DFT results

We ran r2SCAN on HSE06 geometries on a Fe–Ga defect pair (Fe(i)–Ga(Si)) in Si (silicon) (charge +1, spin 2, about Cs symmetry, nucleus: Si with 4 Si at 2.36 to 2.42 Å and 1 Fe at 2.72 Å, 2.72 Å from the atom with the most spin) (remark: the isotropic part lacks core polarization) and found that its isotropic ²⁹Si hyperfine coupling a is -6.38 MHz and its axial ²⁹Si hyperfine coupling b (A∥ = a + 2b) is -1.39 MHz.